Computed values

When the (10-10) surface of L11 PtCu (R-3m) (4.7 Å film) is calculated with PBE, the WF is 5.23 eV.
We ran r2SCAN on the (110) surface of BaMg2Tl (Fm-3m) (10.8 Å film) and found that its WF is 2.32 eV.